Calculated properties

Crystal, Space group, Case, Theory, Density of states within about 0.4 eV of the Fermi energy [states/eV per atom], Spin polarisation near the Fermi level [%], max. atomic spin moment m_s [Bohr magnetons]
tetragonal Co₃P, No. 82, constrained to the Mn₃P lattice, GGA-PBEsol, 1.126, -49.80, 1.371
Mo6CoMn2Ni3, P4mm, -, MGGAC, 0.829, 6.74, 3.361